DFT results

1. BCrMnO₄ (Pnma): r²SCAN+U density 4.44 g/cm³, energy above competing phases 11 meV/atom
2. B₂Ba₄LiO₁₀Os (I4̄2m): hybrid DFT (HSE06) calculated band gap 2.47 eV
3. Fe₂Ga₂Ge₃ (C2/m): DFT (r2SCAN) formation energy -0.01 eV per atom
4. AlIr(OH)6 (P21): hybrid DFT (HSE06) calculated least direct gap 4.76 eV
5. CdCuO₂ (I4/mcm): r²SCAN+U formation energy -0.98 eV per atom
6. CrFeNi₂ (P4/mmm): DFT (r2SCAN) largest atomic moment 2.89 μB, magnetisation 0.03 T, size of the spin polarisation at Fermi level 84 %, lead of parallel spins over the best other order -381 meV per magnetic atom
7. N₅NbSrZr₂ (P6₃/mmc): DFT (r2SCAN) volume 13.5 Å³ per atom
8. CrFe₂V₃ (P3̄m1): DFT (r2SCAN) volume 12.8 Å³ per atom
9. Cs3Li2I5 (Pnma): DFT (r2SCAN) density 3.83 g/cm³, energy above competing phases 19 meV/atom, cohesive energy 2.76 eV/atom
10. CRuW₂ (Amm2): DFT (r2SCAN) magnetic moment 0.00 μB per atom
11. TaCuSi (Pnma): a learned potential, on a structure that the potential relaxed and DFT didn't volume by a learned potential, on a structure that it relaxed and DFT didn't 13.76 Å³ per atom, formation energy by a learned potential, on a structure that it relaxed and DFT didn't -0.392 eV per atom, energy above rivals by a learned potential, on a structure that it relaxed and DFT didn't 24 meV per atom
12. SrZr2As3 (P-3m1): SCAN volume 23.1 Å³ per atom
13. Ti2Mn4AlSi (P4/mmm), (001) surface: DFT (r2SCAN) surface energy 1.66 J/m²
14. B₂GaPt₂ (R3̄): DFT (r2SCAN) density 12.68 g/cm³, energy above competing phases 168 meV/atom, cohesive energy 5.52 eV/atom, states at Fermi level 0.30 per eV per atom
15. BaFe₂O₃(OH)₂·9H₂O (P1̄): HSE06+D3 (remark: the magnetic order is undecided) largest atomic moment 3.72 μB, magnetisation 0.00 T, lead of parallel spins over the best other order -236 meV per magnetic atom
16. GaNi(201) slab (P2₁3), NM calculation: DFT-PBEsol surface energy 1.69 J/m²
17. CoGaS₅Ta (P2₁/m): r²SCAN+rVV10 volume 19.0 Å³ per atom
18. Al₃NiTi₂ (P6₃/mmc): DFT (r2SCAN) largest atomic moment 0.91 μB, magnetisation 0.33 T, size of the spin polarisation at Fermi level 31 %, lead of parallel spins over the best other order 23.6 meV per magnetic atom
19. AgBaTa (P3̄m1): DFT (r2SCAN) (remark: the magnetic order is undecided) magnetic moment 0.08 μB per atom
20. Zr4NiSi4 (C2/m): DFT (r2SCAN) shear modulus 97 GPa, Young's modulus 242 GPa
21. AlCaN₇Si₄(101̄0) slab (P6₃mc): DFT (r2SCAN) surface energy 2.35 J/m²
22. BaRh2Ge2As4 (Pc): DFT (r2SCAN) volume 21.8 Å³ per atom
23. Ag₂Cu₂O₃ (I4₁/amd): r²SCAN+U magnetic moment 0.00 μB per atom
24. Ga₂GeP₄Zn (I4̄): DD-RSH-CAM with spin-orbit coupling calculated band gap 1.74 eV
25. Al₂Se₄V (P3̄m1): r²SCAN+rVV10 largest atomic moment 2.41 μB, magnetisation 0.00 T, lead of parallel spins over the best other order -51 meV per magnetic atom
26. NiAs-type BaO (P63/mmc): DFT (r2SCAN) magnetic moment 0.00 μB per atom
27. In4Si (P21/m): DFT (r2SCAN) density 6.28 g/cm³, cohesive energy 2.85 eV/atom, states at Fermi level 0.309 per eV per atom
28. AsBe₂N₃ (Cmc2₁): r²SCAN+rVV10 density 4.37 g/cm³, energy above competing phases -38 meV/atom, cohesive energy 4.95 eV/atom
29. Ni2In2O5 (P-1): r²SCAN+U formation energy -1.53 eV per atom
30. Au₂O₅Pt₂Zr (Pmn2₁): DFT (r2SCAN) formation energy -1.31 eV per atom
31. SiTi₂Zn₃ (Cmcm): DFT-PBEsol magnetic moment 0.00 μB per atom
32. Co2Pd3Zn4 (I4/mmm): DFT (r2SCAN) bulk modulus 160 GPa